Compound  Space group  Functional  Result  measured
TiP2O7  #7  r²SCAN+rVV10  ρ_calc 2.73 g/cm³; cohesive energy per atom 5.80 eV atom⁻¹  TiP2O7 (cubic, Pa-3): density = 3.106 g/cm³ (x-ray data)
KNb3O8  #63  r²SCAN+rVV10  ρ_calc 4.14 g/cm³; energy above the convex hull of competing phases 18 meV per atom; cohesive energy per atom 6.55 eV atom⁻¹  -
ZrH3  #160  r2SCAN  ρ_calc 4.92 g/cm³; energy above the convex hull of competing phases 140 meV per atom; cohesive energy per atom 3.50 eV atom⁻¹; density of states at the Fermi level 0.29 per eV per atom  -
θ-Al2O3  C2/m  r2SCAN  ρ_calc 3.62 g/cm³; energy above the convex hull of competing phases 21 meV per atom; cohesive energy per atom 6.43 eV atom⁻¹  density = 3.56 g/cm³ (θ, monoclinic); Al2O3 (phase not stated): cohesive energy = 6.428 eV per atom